Formula & Space group & System & Functional & Remark & Result \\
\hline
tantalum(III) nitride (TaN) & Fm$\bar{3}$m & freestanding [110]-oriented nanowire, 0.59 nm in diameter,, 8 atoms per repeat, as Ta4N4, 300 K, current along the wire & r2SCAN & not checked against measurements; magnetic here, unlike the bulk, perhaps spuriously & ballistic conductance G$_b$ 2.00 G₀; ballistic conductance per unit cross-sectional area 0.566 ×10¹⁵ S/m²; ballistic conductance per area normalized to the bulk value 0.344; conductivity normalised by its bulk value at the same constant τ 0.237; fraction of the ballistic conductance carried by the more conductive spin channel 50 % \\
layered hexagonal (held flat) GaN with Gd on 33.3% of the cation sites & - & clamped to the wurtzite phase's (0001) plane at 0% biaxial strain, one quasi-random Ga32Gd16N48 cell & LDA & the same calculation in HSE06 missed its lab check; 4f levels left out & calculated E$_g$ (counting any defect levels) 1.4 eV \\
aqueous cleavage of the Si-O bond of Si(OH)3-OH by water (helped by F⁻) & - & 3 further explicit waters, etchant at 1 mol/L, associative path & ωB97M-V/SMD//B3LYP-D4 & this method missed its lab check & ΔG(separated reactants → product complex) at 25 °C 7.4 kJ/mol \\
Al substituting Si at the Σ3 (112)[1$\bar{1}$0] symmetric tilt GB in Fm3̄m fluorite CoSi$_2$ & - & substituting for Si 1.0 Å from the boundary plane, one solute atom per 1.04 nm² & r2SCAN & not checked against measurements & solute binding energy relative to a substitutional site in bulk CoSi$_2$, negative if bound -0.23 eV \\
copper (Cu) & Fm$\bar{3}$m & ordered Si-for-Cu substitution (1 per 16 Cu sites), neutral Cu15Si cell of symmetry Im-3m & r2SCAN & good to about 1 Å³ & volume difference from the pure host crystal per silicon atom 0.6 Å^3 \\
the aqueous cleavage of the Si-Br bond of Si(SiH3)3-Br (a cluster model of silicon after a halogen's etch) by OH⁻ & - & 6 further explicit waters, etchant at 1 mol/L, direct path with no adduct & ωB97M-V/C-PCM//B3LYP-D4 & this method missed its lab check & free energy of the pre-reaction complex with respect to the isolated reactants at 25 °C 30.0 kJ/mol; ΔG(separated reactants → product complex) at 25 °C -93.6 kJ/mol \\
amorphous multicomponent oxide with In, Ga and Zn cations in a mole ratio of 1:3:2 & - & Ga atom (bonded to 4 O; 3.35 Å from the defect) at interstitial H (charge +1; as a hydroxyl; nearest metals Ga at 2.3 Å, Zn at 2.4 Å, Zn at 2.4 Å, Ga at 2.7 Å and Zn at 2.7 Å) & r2SCAN & such values missed their lab check; a learned potential made the glass & C_Q(⁷¹Ga) 13.6 MHz; η (EFG) 0.54 \\
non-crystalline Ga-Zn oxide of metal composition Ga:Zn = 1:2 & - & O atom (of those within 4 Å) whose 1s level changes most at interstitial H (charge -1) & r2SCAN & such values missed their lab check; a learned potential made the glass; some sites include a lasting rearrangement of the glass; most sites probably have a lower form & ¹⁷O C_Q magnitude (mean of the 6 sites with 1 Ga and 3 Zn neighbors) 2.93 MHz; average absolute quadrupolar coupling constant C_Q of O-17, 5 sites bonded to 4 Zn 2.73 MHz \\
zinc-blende ZnS(110) with a monolayer of H$_2$S (one per top-layer Zn) that is one-third dissociated to SH and H & - & Si atom (in Cl5Si2; bonded to 2 Cl and Si, and to S of the surface) of the adsorbed product of the step S-H* + Si2Cl6 → S-Si(SiCl3)Cl2* + HCl (SiCl3 = trichlorosilyl), coverage 0.82 per nm² & r2SCAN+rVV10 & the surface is metastable, as it has a lower form; the product may have lower forms & min. Si-Cl bond distance 2.05 Å; longest Si-Cl bond distance 2.08 Å; d_Si-Si 2.33 Å; r(Si_ads–S_surf) 2.06 Å; height relative to the topmost heavy atom of the surface before adsorption 1.5 Å \\
CO-precovered Rh(111) (9.9 CO per nm²) with adsorbed O$_2$ & - & 1.01 nm² cell & RPBE//rev-vdW-DF2 & the same calculation in rev-vdW-DF2 missed its lab check on clean surfaces; an adsorbed state may be short-lived & adsorption energy difference from the bare surface (positive if weaker) 1.02 eV \\
β-Si3N4(0001) with 6.0 OH and 6.0 NH per nm² & - & B atom (bonded to 3 Cl, and to O of the surface) of intact adsorbed BCl3, coverage 0.67 per nm² & HSE06 ΔSCF on r2SCAN+rVV10 geometries & not checked against measurements; the surface is metastable, as it has a lower form; a bond of the surface opens & B 1s chemical shift referenced to the boron atom bonded to 3 Cl in the free BCl$_3$ molecule -1.96 eV \\
quartz (silicon(IV) oxide) & P3$_2$21 & S atom occupying an O lattice site complexed with an O vacancy defect, charge +1, spin 1/2, about C1 symmetry, nucleus: O with 2 Si at 1.61 Å, 1.61 Å from the atom with the most spin & HSE06 & this charge is never the stable one & ¹⁷O HFC principal value A$_{ii}$ (lowest in magnitude) -42.7 MHz; principal component of A(¹⁷O) with the second-largest magnitude -43.8 MHz; ¹⁷O A-tensor eigenvalue of largest magnitude -67.2 MHz; core contribution to the ¹⁷O Fermi contact term 5.44 MHz \\
gaseous SiMe(NCO) & - & name: (isocyanato)(methyl)silicon & G0W0@ωB97X-D3(BJ)//ωB97X-D3(BJ) & - & E$_B$ of occupied level 1 (numbered from the HOMO, degenerate levels grouped) 8.9 eV; E$_B$ of occupied level 2 (numbered from the HOMO, degenerate levels grouped) 11.7 eV; E$_B$ of occupied level 3 (numbered from the HOMO, degenerate levels grouped) 12.1 eV; E$_B$ of occupied level 4 (numbered from the HOMO, degenerate levels grouped) 13.4 eV; E$_B$ of occupied level 5 (numbered from the HOMO, degenerate levels grouped) 14.6 eV; E$_B$ of occupied level 6 (numbered from the HOMO, degenerate levels grouped) 16.1 eV \\
alpha-Al2O3 & R-3c & C on Al's site next to La on Al's site, charge +2, spin 1/2, about C1 symmetry, nucleus: Al with 6 O at 1.80 to 1.98 Å, 1.85 Å from the atom with the most spin & HSE06 & the isotropic part lacks core polarization & isotropic hyperfine parameter a for ²⁷Al -26.7 MHz; ²⁷Al anisotropic hyperfine constant b (A∥ = a + 2b) -0.59 MHz \\
non-crystalline In-Ga oxide of metal composition In:Ga = 3:1 & - & O atom (bonded to 3 In and 1 Ga; 3.40 Å from the defect) at an O vacancy (charge 0; the missing O was bonded to 2 In and 1 Ga; nearest metals In at 1.9 Å, In at 2.1 Å, Ga at 2.1 Å, In at 3.4 Å and In at 3.5 Å) & r2SCAN & not checked against measurements; a learned potential made the glass; it may ionize in a larger cell; with the core hole its sign may differ & ΔE$_B$(O 1s, initial state) with respect to the pristine-film O average 0.33 eV; O 1s binding energy shift without final-state effects, relative to the same atom in the absence of the defect -0.18 eV \\
reaction AlCl* → Al* + Cl* on Al/Rh-terminated RhAl(110) precovered with 5.9 Cl per nm² & - & 1.01 nm² cell & optB88-vdW//rev-vdW-DF2 & this method puts whole depositions too far uphill; an adsorbed state may be short-lived & energy of reaction with all species adsorbed separately 1.30 eV \\